{"formula": "CaFe2NpO6", "sg": "P1", "xc": "r2SCAN+U", "N_V (300 K) [cm⁻³]": 7.8e+20, "E(VB) − E(VB−1) in the spin channel of the valence-band maximum [eV]": 0.88, "splitting between the highest spin-up and highest spin-down valence states [eV]": 0.03}
{"formula": "C7H6BrNO", "sg": "No. 19", "xc": "r2SCAN+rVV10", "formation energy [eV per atom]": -0.03}
{"formula": "NiCu3Ga2", "sg": "C2/m", "xc": "r²SCAN", "nearest-neighbour Ni–Ga distance [Å]": 2.47, "nearest-neighbour Cu–Ga distance [Å]": 2.48}
{"formula": "Y2Ir3Ga9", "sg": "No. 63", "xc": "r²SCAN", "Fermi-level density of states [per eV per atom]": 0.25}
{"formula": "Ra2HfSe4", "sg": "I4/mmm", "xc": "r2SCAN+rVV10", "average QTAIM atomic volume of Ra [Å^3]": 32.6, "average QTAIM atomic volume of Hf [Å^3]": 12.8, "average QTAIM atomic volume of Se [Å^3]": 36.4}
{"formula": "ZrCoNi2", "sg": "No. 123", "xc": "r2SCAN + spin-orbit coupling", "MCA constant [MJ/m³]": 0.14, "MCA energy [meV per magnetic atom]": 0.044, "μ₀M_spin [T]": 0.18}
{"formula": "Ba2Pd3Cu", "sg": "No. 166", "xc": "r²SCAN", "shear modulus μ [GPa]": 22.7, "elastic modulus (E) [GPa]": 61.7, "ν": 0.36, "mass density [g cm⁻³]": 8.59, "bulk modulus B [GPa]": 72.9, "universal elastic anisotropy index": 0.46}
{"formula": "SrAu4Sb", "sg": "No. 216", "xc": "r²SCAN", "Fermi-level density of states g(E_F) in the presence of SOC [per eV per atom]": 0.38}
{"formula": "SrCaCoF6", "sg": "No. 163", "xc": "HSE", "calculated minimum vertical gap between the valence and conduction bands [eV]": 5.26}
{"formula": "Zr2CoNiSb2", "sg": "No. 122", "xc": "r²SCAN", "shear modulus μ [GPa]": 75.9, "elastic modulus (E) [GPa]": 193, "ν": 0.27, "mass density [g cm⁻³]": 7.99, "bulk modulus B [GPa]": 139, "universal elastic anisotropy index": 0.16}
{"formula": "Ca4SiSb", "sg": "No. 123", "xc": "r²SCAN", "ε_1 at 633 nm": 8.5, "optical dielectric constant (imaginary part, 633 nm)": 3.8}
{"formula": "Ba3Dy2O5Cl2", "sg": "No. 139", "xc": "HSE", "remark": "4f levels left out", "calculated minimum vertical gap between the valence and conduction bands [eV]": 5.09}